First-principles data

r2SCAN+rVV10 run on P63/mmc GaS(0001) on P-1 In4Sn3O12(100), fit 2 finished: interface separation energy = 0.393 J m⁻², d_min (film–substrate) = 2.81 Å, interface dipole = -0.440 eV
r2SCAN with HSE06 band edges run on Sn3Al on amorphous HfO2 (remark: a learned potential made the glass; doubtful) finished: p-type SBH = 4.05 eV
r2SCAN+rVV10 run on film of F-43m GaN (100) on F-43m ZnTe (100), coincidence cell 2 finished: interface separation energy = 1.90 J m⁻², d_min (film–substrate) = 1.89 Å, interface dipole = -0.511 eV
r2SCAN+rVV10 run on film of Fm-3m Fe3Si (110) on Fd-3m CoCr2O4 (110) (remark: this method failed a lab check: work of separation) finished: interface separation energy = 1.68 J m⁻²
HSE06 run on B2AsP [I-42d] finished: calculated smallest valence-to-conduction band separation at the same k-point = 2.05 eV, calculated band-gap energy (incl. SOC) = 1.82 eV
r2SCAN+rVV10 with HSE06 band edges run on bilayer with Sb2Te2Se on top of MoTe2 (remark: this method failed a lab check: barrier for holes) finished: valence band discontinuity ΔEv (positive if higher in MoTe2) = 0.0855 eV
r2SCAN+rVV10 with HSE06 band edges run on film of Pm-3m ZrRh3 (100) on Fm-3m BaO (100) (remark: this method failed a lab check: a barrier's change between two metals on one substrate) finished: n-type SBH = 0.234 eV, p-type SBH = 2.99 eV
r2SCAN+rVV10 run on Fm-3m TiN(100) on Pnma NiSi(111) finished: interface separation energy = 2.31 J m⁻², d_min (film–substrate) = 1.93 Å, contact potential difference = -1.71 eV
r2SCAN+rVV10 run on CuZn (110) deposited on Mo2N (100) finished: work of interfacial separation per unit area = 2.78 J m⁻², metal–substrate distance = 2.28 Å
r2SCAN+rVV10 run on film of I41md NbAs (101) on F-43m InAs (110) finished: d_min (film–substrate) = 2.62 Å, interface dipole = -0.0392 eV
r2SCAN+rVV10 with HSE06 band edges run on Pmc21 AlGaN2 (100) [wurtzite (11-20)]/P4/mmm Ca3BN3 (110) heterojunction finished: valence band discontinuity ΔEv (positive if higher in AlGaN2) = -0.846 eV, conduction band discontinuity ΔEc (positive if higher in AlGaN2) = 2.25 eV
r2SCAN+rVV10 run on film of P63/mmc Ti (0001) on Fm-3m Ir (111), coincidence cell 2 finished: interface separation energy = 6.36 J m⁻², d_min (film–substrate) = 2.36 Å, contact potential difference = -1.18 eV
r2SCAN+rVV10 run on film of Pnnm FeP2 (001) on Pnma LaRhO3 (110), coincidence cell 2 finished: interface separation energy = 2.87 J m⁻², d_min (film–substrate) = 1.66 Å, interface dipole = 2.04 eV
r2SCAN+rVV10 run on film of C2/m Ni3Sn4 (001) on P4/mmm Sr2Nb5O9 (001) finished: interface separation energy = 1.19 J m⁻², d_min (film–substrate) = 2.07 Å, contact potential difference = 1.43 eV
HSE06 + spin-orbit coupling run on InGaP (In fraction 0.5)/In0.125Al0.3125Ga0.5625As0.8125P0.1875 heterostructure, pseudomorphic on GaAs(001) finished: conduction band discontinuity ΔEc (positive if higher in In0.125Al0.3125Ga0.5625As0.8125P0.1875) = 0.0861 eV, valence band discontinuity ΔEv (positive if higher in In0.5Ga0.5P) = -0.260 eV, calculated band gap Eg of In0.5Ga0.5P = 1.94 eV, calculated band gap Eg of In0.125Al0.3125Ga0.5625As0.8125P0.1875 = 1.77 eV
r2SCAN+rVV10 with HSE06 band edges run on Fm-3m NaI(100) on I-42d ZnSnSb2(100) finished: valence band discontinuity ΔEv (positive if higher in NaI) = -1.73 eV, conduction band discontinuity ΔEc (positive if higher in NaI) = 2.38 eV